- CsAgSnCl6 (No. 149): HSE06 hybrid DFT lowest zone-centre optic mode frequency (negative when imaginary) 24.34 cm-1
- CdHg2BeTe4 (No. 82): HSE06 hybrid DFT calculated smallest valence-to-conduction band gap at the same k-point 1.198 eV, direction-averaged hole mass m_h (harmonic mean) 0.189 m0
- AgCoB (No. 129): HSE06 hybrid DFT density of electronic states g(E) within roughly 0.2 eV on either side of the Fermi level 0.223 states/eV per atom
- HfTiCu4Al2 (P-6m2): BEEF-vdW average volume per atom 14.9 Å³/atom
- ZrVB4 (No. 71): r2SCAN meta-GGA ΔE_f -0.81 eV atom⁻¹
- SrInAlTeSe3 (No. 39): GGA-PBEsol ΔE_f -1.02 eV atom⁻¹
- AuIn4AlTe8 (No. 111): HSE06 hybrid DFT calculated smallest valence-to-conduction band gap at the same k-point 1.050 eV
- 1T-titanium(IV) sulfide (No. 164), +1.2% [1-100]/[11-20] shear strain: r2SCAN+D3(BJ) average nearest-neighbor distance ⟨d_NN⟩ 2.410 Å, distance from sulfur to the closest atom in its first coordination shell 2.410 Å, maximum distance from S to its first-shell neighbors 2.421 Å
- AgCuSb2 (No. 38): MS-PBEl calculated E_g 0.00 eV
- Hg3Zn2Te5 (I-4m2): HSE06 hybrid DFT calculated E_g 0.68 eV
- MoCu6Zn (P4/mmm): HSE06 hybrid DFT density of electronic states g(E) within roughly 0.2 eV on either side of the Fermi level 0.426 states/eV per atom, G_VRH 42.64 GPa, Hill-averaged Young's modulus 116.1 GPa, second-order elastic constant C11 165.0 GPa, second-order elastic constant C12 127.2 GPa, second-order elastic constant C13 128.7 GPa
- KRb3Pt2H4 (No. 115): r2SCAN meta-GGA lattice constant a 5.703 Å, c lattice constant 8.012 Å, crystal density 4.396 g cm⁻³, average nearest-neighbor distance ⟨d_NN⟩ 2.143 Å, distance from hydrogen to the closest atom in its first coordination shell 1.657 Å, maximum distance from H to its first-shell neighbors 1.657 Å
- NaFeO3 (No. 148): GGA-PBEsol average volume per atom 10.9 Å³/atom
- SrCu2O2 (No. 141), +2% [001] uniaxial strain: r2SCAN meta-GGA average volume per atom 14.7 Å³/atom
- RbNaCd2P2 (No. 99): r2SCAN+D4 m_e* 0.12 m0
- VAu5 (No. 10), -0.75% biaxial strain parallel to (001): HSE06 hybrid DFT calculated E_g 0.00 eV
- KAg4NBr2 (No. 166): r2SCAN meta-GGA crystal density 5.730 g cm⁻³, average nearest-neighbor distance ⟨d_NN⟩ 2.600 Å, lattice constant a 4.243 Å, c lattice constant 35.92 Å, average distance from Ag to the nearest atom 2.354 Å
- CoPdGe2Si2 (No. 166): PET-OMat-S (machine-learned potential) second-order elastic constant C44 45.62 GPa, Poisson's ratio (Voigt–Reuss–Hill average) 0.349, polycrystalline longitudinal elastic wave velocity v_l 5.126 km s⁻¹, polycrystalline transverse sound velocity 2.470 km s⁻¹, Debye temperature from elastic wave velocities 330.8 K
- RhPdNi2Ge2 (No. 99): DFT-LDA average volume per atom 12.8 Å³/atom
- zinc-blende SiGe (F-43m), at 4.5 GPa: PET-OMAD-S (machine-learned potential) G_VRH 46.82 GPa, Hill-averaged Young's modulus 120.9 GPa, second-order elastic constant C11 140.0 GPa, second-order elastic constant C12 75.08 GPa, second-order elastic constant C44 59.82 GPa, Poisson's ratio (Voigt–Reuss–Hill average) 0.292
- Sc4InAl (P-6m2): BEEF-vdW average volume per atom 22.3 Å³/atom
- NaAg3ZrS4 (No. 215): r2SCAN meta-GGA lattice constant a 6.110 Å, crystal density 4.120 g cm⁻³, average nearest-neighbor distance ⟨d_NN⟩ 2.532 Å
- InGa2AlSb4 (No. 160): HISS calculated smallest valence-to-conduction band gap at the same k-point 0.901 eV
- CaMgGe (No. 216): r2SCAN meta-GGA average volume per atom 25.7 Å³/atom